First-principles data

Within r2SCAN meta-GGA, an In atom (neighbours O at 2.03, 2.05, 2.14, 2.16 and 2.62 Å; nearest metal Zn at 3.12 Å; 4.28 Å from the defect) at an O vacancy (charge +1; the missing O was bonded to 2 Ga and 1 Zn; nearest metals Ga at 1.9 Å, Zn at 2.6 Å, Ga at 2.9 Å, Zn at 3.1 Å and Zn at 3.2 Å) in amorphous phase of In-Ga-Zn-O with 1:1:2 cation stoichiometry (remark: a learned potential made the glass; this form is never the stable one in HSE06) is found to have a net s spin on the atom (in its PAW sphere) of 0.002 electrons, a net p spin on the atom (in its PAW sphere) of 0.001 electrons and a net d spin on the atom (in its PAW sphere) of 0.000 electrons.

Within ωB97M-V/C-PCM//B3LYP-D4, the aqueous B(OH)₂-OB(OH)₂ + HF reaction (B–O cleavage, B₂O₃ cluster model) (explicit solvation by 3 further H2O, 1 mol dm⁻³ etchant, by an associative mechanism) (remark: this method missed its lab check; the change with temperature is unreliable) is found to have a log10 of the Eyring rate per bond in s⁻¹ (80 °C, 1 mol/L of etchant) of 3.8.

Ni at the coincidence interface of Mo(110) with O-terminated α-quartz SiO2(0001) (substituting on the most open Mo site, one solute atom per 1.19 nm², matched at 17:6 surface cells, rotated by 4.7°, SiO2 strained by -0.9% and -4.3%) was studied in r2SCAN meta-GGA (remark: not checked against measurements; an idealized interface, with no sites tried inside the SiO2; the partner has distorted), where its segregation energy from a substitutional site in bulk Mo (negative if bound) equals 0.06 eV.

Within CCSD(T)//ωB97X-D3(BJ), the vapor-phase ligand metathesis of ZrF₄ with AlI₃ giving ZrF₃I and AlFI₂ (remark: not checked against measurements) is found to have a reaction enthalpy at 298 K of 1.9 kJ/mol.

the splitting of adsorbed SiH₃N(C(CH₃)(NCH₃))(CH₃) into surface-bound SiH₃ and N,N'-dimethylacetamidinate fragments on the CoSi(100) face terminated by both cobalt and silicon (Me-amd: N,N'-dimethylacetamidinate) was studied in RPBE//rev-vdW-DF2 (remark: it probably has a faster way to split; only an estimate, as no saddle converged), where its activation barrier from the adsorbed reactant equals 0.17 eV and its energy of the transition state relative to the gas-phase reactant equals -0.86 eV.

The Nb solute–vacancy exchange jump into a neighboring Au site of Au [Fm3̄m, #225] (migration path of 2.92 Å, initial-to-final site vector (0, 0.5, 0.5) in crystal coordinates) was studied in PBEsol + a wind-force scattering model (remark: the same calculation in r2SCAN missed its lab check; not relaxed in its magnetic state; may depend on the cell's size), where its electron-wind coefficient K, the wind's effective charge times the resistivity (negative if pushed along the electron flow) (current along the jump) equals -763 μΩ cm.

the gas-phase reaction AlMe2Et → AlMeEt + Me was studied in ωB97M-V//PBE0-D3(BJ) (remark: not checked against measurements), where its bond dissociation enthalpy at 298 K equals 356.0 kJ/mol, its Gibbs energy of reaction at 298 K and 1 bar equals 315 kJ/mol, its Gibbs energy of reaction at 500 K and 1 bar equals 286 kJ/mol and its Gibbs energy of reaction at 700 K and 1 bar equals 257 kJ/mol.

Within harmonic transition-state theory on optB88-vdW//rev-vdW-DF2, the reaction Ti(N(CH3)2)2Cp(NH)* → Ti(N(CH3)2)Cp(NH)* + N(CH3)2* on N/Ti-terminated TiN(100) (remark: the same calculation in rev-vdW-DF2 missed its lab check on barriers) is found to have a log10 of the forward rate constant in s⁻¹ (200 °C) of 7.3, a log10 of the forward rate constant in s⁻¹ (300 °C) of 8.3, a log10 of the forward rate constant in s⁻¹ (400 °C) of 9.0 and a log10 of the backward rate constant in s⁻¹ (300 °C, per site at unit coverages) of 1.5.

Within r2SCAN + T-matrix and Boltzmann transport, interstitial Mo in zinc-blende GaAs [F-43m] (neutral, 1e20 defects/cm³) (remark: this method missed its lab check) is found to have a lattice thermal conductivity at 300 K (with only the defect's force-constant change, as if it had no mass) of 23.1 W/(m K).

Within r2SCAN meta-GGA, Ir [Fm-3m] (in tension along [221], other stresses relaxed) is found to have a transverse strain (along [1-10], at 1% tensile strain) of -0.1 %, a transverse strain (along [1-10], at 2.5% tensile strain) of -0.3 % and a transverse strain (along [1-10], at 5% tensile strain) of -0.7 %.

Within r2SCAN+rVV10, the reaction C3H9OSi* + H2O → C3H10OSi + OH* at a full inhibitor layer of (dimethylamino)trimethylsilane (bound by SiMe3(NMe2) + H* → SiC3H9* + C2H7N; 2.7 per nm²) on amorphous MoO3 with 4.1 OH per nm² (a model of molybdenum's native oxide) (1.46 nm² cell) (remark: one patch of a glass that a learned potential made) is found to have a length of the new O-Mo bond in the product of 1.94 Å.

Within r2SCAN+rVV10, a free-standing (010) slab of polar orthorhombic (Pca21) HfO₂ with 6 cation layers (polar c axis, 2 O adsorbed as peroxide per 26 Å² cell on each surface) (remark: not checked against measurements; the k-mesh can miss a band edge) is found to have an ionisation energy (face with the higher vacuum level) of 8.03 eV, an ionisation energy (face with the lower vacuum level) of 6.74 eV, an electron affinity (face with the higher vacuum level) of 5.01 eV, an electron affinity (face with the lower vacuum level) of 3.72 eV and a computed band gap (counting any surface states) of 3.02 eV.

An O atom (bonded to 4 In; 3.93 Å from the defect) at interstitial H (charge +1; as a hydroxyl; nearest metals In at 2.6 Å, In at 2.7 Å, Zn at 2.9 Å, In at 2.9 Å and In at 3.1 Å) in amorphous phase of In-Ga-Zn-O with 3:1:1 cation stoichiometry was studied in r2SCAN meta-GGA (remark: such values missed their lab check; a learned potential made the glass), where its quadrupole coupling C_Q of ¹⁷O equals 2.37 MHz and its field-gradient asymmetry η equals 0.51.

Butanal adsorbed on W native oxide, modeled as a-WO₃ with 4.1 OH/nm² (surface cell area 1.46 nm²) was studied in ωB97M-V//r2SCAN+rVV10 (remark: not checked against measurements; one patch of a glass that a learned potential made), where its molecular adsorption energy (negative if bound) equals -1.06 eV.

An inhibitor layer of aniline (bound by aniline + OH* → C6H6N* + H2O) on disordered RuO₂ on Ru(0001) with an OH density of 3.8 nm⁻² (ruthenium native-oxide model) (surface cell area 1.57 nm²) was studied in r2SCAN+rVV10 (remark: this method missed its lab check on layers' densities and losses; one patch of a glass that a learned potential made; sensitive to the site), where its reaction energy per added molecule (from 0 to 0.6 per nm²) equals -0.81 eV, its reaction energy per added molecule (from 0.6 to 1.3 per nm²) equals -0.86 eV, its reaction energy per added molecule (from 1.3 to 1.9 per nm²) equals -0.77 eV and its reaction energy per added molecule (from 1.9 to 2.5 per nm²) equals -0.43 eV.

One HCl molecule in amorphous SiO2 of low density (at one cell's lowest site, centred 3.29 Å from the nearest atom of the undisturbed glass, closest contact H to O 2.01 Å, at rest) was studied in r2SCAN+rVV10 (remark: the glass is a bond-switching model), where its Bader charge of the molecule equals -0.01 e, its bond length in the molecule equals 1.291 Å, its largest displacement of an atom of the glass equals 0.04 Å and its strain energy of the glass equals 0.02 eV.

Within HSE06 hybrid DFT, B2 ScAl (r2SCAN lattice parameters and atomic positions) is found to have a product ρλ of resistivity and mean free path (constant mean free path) of 19.6 ×10⁻¹⁶ Ω m².

gaseous PtOF2⁻ (doublet, anion of: difluorooxoplatinum) was studied in r2SCAN-D4//ωB97X-D3(BJ), where its electronic energy of the quartet relative to the doublet equals 0.37 eV.

Within r2SCAN+rVV10//rev-vdW-DF2, B–F bond cleavage in adsorbed BF on Mo(110), leaving B* and F* (remark: not checked against measurements) is found to have a reaction energy (each species adsorbed separately) of 0.20 eV.

Randomly placed Ti vacancies in TiAl [P4/mmm] (2.9 per 100 lattice sites, or 6% of the Ti sites) was studied in DFT (PBEsol), where its density equals 3.82 g/cm³ and its volume change from the perfect crystal with as many sites (uncertain by 0.5 points or more) equals -0.8 %.

wurtzite-structure AlN containing 16.7 at.% lithium and 16.7 at.% tantalum relative to total cations (zero stress, one Al₃₂Li₈Ta₈N₄₈ special quasirandom structure (SQS), single-domain) was studied in r2SCAN+rVV10 (remark: functionals disagree widely), where its clamped-ion piezoelectric constant e33 equals -0.31 C/m² and its internal-strain part of the piezoelectric constant e33 equals 3.77 C/m².

the elementary step Ti(CH₃)₂* + H* → Ti(CH₃)* + CH₄* on TiSi(210) with Si termination (b < c < a setting) was studied in RPBE//rev-vdW-DF2 (remark: the saddle is only one stage's, and another may be higher; a lower minimum lies just before the saddle; DFT didn't follow the whole path), where its activation barrier from the separately adsorbed reactants equals 0.69 eV.

the intermediate in the aqueous cleavage of the Si-Cl bond of SiCl(OH)2-Cl by acid hydrolysis with H3O⁺ (3 further explicit waters, etchant at 1 mol/L, associative path; at this point: adduct) was studied in ωB97M-V/SMD//B3LYP-D4, where its Si-Cl Wiberg bond order (bond to the leaving group) equals 0.81, its intrinsic atomic orbital charge on the central Si equals 1.61 e and its intrinsic atomic orbital charge on the leaving Cl equals -0.39 e.

Within RPBE ΔSCF on r2SCAN+rVV10 geometries, a surface Al atom (bonded to 7 Al, and to F of the adsorbate; 0.3 Å above the adsorbate-free surface's top heavy atom) beside reacted WF6 (split into F5W (on Al) and F (on Al)) on adsorbate-free Al (111) facet (at a coverage of 0.91/nm²) (remark: its lab check passed, but had no case like this; other products may be lower) is found to have a core-level Al 2p3/2 binding energy (from the Fermi level, calibrated to one measured line) of 72.90 eV and a core-level Al 2p3/2 binding-energy shift (relative to the substrate's own line) of 0.26 eV.

A substitutional hafnium dopant in Ru [P6₃/mmc, #194] was studied in PBEsol + defect scattering theory, where its residual resistivity in the dilute limit (averaged over directions) equals 4.44 μΩ cm per at.%.

atomic N adsorbed on Si(110), with one H on each top Si atom (surface coverage 0.80 /nm²) was studied in rev-vdW-DF2//r2SCAN+rVV10 (remark: not checked against measurements; at best metastable, as a reacted form is lower in r2SCAN+rVV10; a bond of the surface opens), where its adsorption energy (negative if bound) equals -4.30 eV and its adsorption energy (against half a free N2 molecule) equals 0.86 eV.

An O atom (bonded to 3 Zn; 3.74 Å from the defect) at an O vacancy (charge +2; the missing O was bonded to 4 Zn; nearest metals Zn at 2.3 Å, Zn at 2.7 Å, Zn at 2.8 Å, Zn at 3.4 Å and Zn at 3.7 Å) in amorphous Ga-Zn-O with Ga:Zn = 1:5 was studied in LAK on r2SCAN geometries (remark: such values missed their lab check; a learned potential made the glass), where its quadrupole coupling C_Q of ¹⁷O equals 3.60 MHz.

Within ωB97M-V/SMD//B3LYP-D4, the intermediate in the aqueous cleavage of the Ge-H bond of GeH(SiH3)F-H (a cluster model of SiGe) by F⁻ (3 further explicit waters, etchant at 1 mol/L, associative path; at this point: adduct) is found to have a Ge-H Wiberg bond order (bond to the leaving group) of 0.94, an intrinsic atomic orbital charge on the central Ge of 0.66 e, an intrinsic atomic orbital charge on the leaving H of -0.10 e and a Ge-O Wiberg bond order (new bond) of 0.48.

the gas-phase dissociative ionization e⁻ + GeMe3(StBu) → GeMe3 + StBu⁺ (rearranged) + 2 e⁻ was studied in PBE0-D3(BJ)//ωB97X-D3(BJ) (remark: not checked against measurements), where its thermochemical threshold energy at 0 K equals 9.62 eV.

Within r2SCAN meta-GGA, a Ga atom (with a share of the trapped electrons; neighbours O at 1.86, 1.89 and 1.91 Å; nearest metal Ga at 2.50 Å; 1.34 Å from the defect) at an O vacancy (charge 0; the missing O was bonded to 2 Ga and 1 Zn; nearest metals Ga at 1.3 Å, Ga at 1.7 Å, Zn at 2.3 Å, Ga at 3.1 Å and Zn at 3.1 Å) in amorphous phase of In-Ga-Zn-O with 1:3:6 cation stoichiometry (remark: a learned potential made the glass) is found to have a gain of s electrons in the atom's sphere (relative to the same atom without the defect) of 0.10.

Within scalar-relativistic MP2, the H + Kr system (two neutral atoms in free space) (lowest-energy electronic solution found, vs. two non-interacting atoms) (remark: not checked against measurements) is found to have an interaction energy (1.2 Å apart) of 5.002 eV, an interaction energy (1.3 Å apart) of 3.739 eV, an interaction energy (1.4 Å apart) of 2.825 eV, an interaction energy (1.5 Å apart) of 2.147 eV, an interaction energy (1.6 Å apart) of 1.637 eV and an interaction energy (1.8 Å apart) of 0.956 eV.

Sc-doped layered hexagonal GaN (25% of cation sites, layers held flat) (stress-free, Ga₃₆Sc₁₂N₄₈ SQS supercell, one configuration) was studied in HSE06 on r2SCAN+rVV10 geometries (remark: this method missed its lab check), where its computed band gap (counting any defect levels) equals 2.81 eV.